DFT results

The (11-20) surface of Ba4CaTe5 (R-3m) (9.6 Å film) was studied in MS0, where its conduction band minimum below the vacuum level equals 2.22 eV.
Within r²SCAN, MgGaAlSe2Te2 (#5) is found to have an isotropic shear modulus μ (Hill approximation) of 18.91 GPa, a Hill-averaged Young's modulus of 47.93 GPa, a VRH Poisson's ratio of 0.267, a longitudinal sound speed in the polycrystalline material of 3.696 km/s, a S-wave velocity of the polycrystalline material of 2.083 km/s and a θD from the mean sound velocity of 224.4 K.
Within r²SCAN, the (11-20) surface plane of CsCrTe2 (#166) (6.2 Å film) is found to have a magnetic moment of 0.75 μ_B/atom.
Within PET-OMat-S (machine-learned potential), PbCdSn2Te3Se (Pmmm) is found to have an average volume per atom of 31.3 Å³ per atom.
Within GGA-PBEsol, ordered Sn0.125Ge0.625Si0.25 (#82) is found to have a computed E_gap (HOMO-LUMO) of 0.139 eV.
WRuCu2 (#123) was studied in GGA-PBEsol, where its computed E_gap equals 0.00 eV.
Within HSE, the (110) surface plane of ScTaCo2Bi2 (#31) (7.7 Å film) is found to have a conduction band minimum below the vacuum level of 3.43 eV.
Within HSE, the (110) surface plane of Na2LiRhH6 (#225) (7.6 Å film) is found to have a specific surface energy of 0.54 J m-2.
Ta8AgAu3 (#1) was studied in PET-OMat-S (machine-learned potential), where its S-wave velocity of the polycrystalline material equals 1.696 km/s and its θD from the mean sound velocity equals 216.9 K.
ordered Sr0.25Ca0.75Au (#123) was studied in rMS-RPBEl, where its density of states N(E) averaged over approximately EF ± 0.4 eV equals 0.606 states/eV per atom.
InCoF6 (R-3) was studied in r²SCAN (remark: doubtful: the cells may differ in a second way, such as a distortion that only some of them made, so their differences needn't come from the stated change), where its density of states N(E) averaged over approximately EF ± 0.4 eV equals 0.347 states/eV per atom.
Hf2Ir (#139) was studied in HSE (remark: doubtful: it includes the strain energy of another functional's geometry), where its formation energy from the elements equals -0.78 eV/atom.
Indium replacing silicon in Sc5Si3 (#193) (1 in 12) was studied in GGA-PBEsol, where its density of states N(E) averaged over approximately EF ± 0.4 eV equals 0.735 states/eV per atom.
Rh2NiGe (#225) was studied in MACE-MPA-0 (machine-learned potential), where its isotropic shear modulus μ (Hill approximation) equals 37.23 GPa, its Hill-averaged Young's modulus equals 105.9 GPa, its C11 equals 236.4 GPa, its C12 equals 223.0 GPa, its C44 equals 94.30 GPa and its VRH Poisson's ratio equals 0.422.
ordered Zn0.125Cd0.875Se0.125Te0.875 (#25) was studied in HSE (remark: doubtful: it includes the strain energy of another functional's geometry), where its E_mix (ref. Zn8SeTe7 and Cd8SeTe7, both Pmm2) equals 10.90 meV/atom.
The (100) surface of LaRh2B2N (I4/mmm) (7.7 Å film) was studied in r²SCAN+rVV10 (remark: doubtful), where its density of states N(E) averaged over approximately EF ± 0.2 eV equals 0.305 states/eV per atom.